DFT results

r2SCAN+SOC gives trigonal InGaNBi in P3m1 an atomic volume of 23.8 Å³ per atom.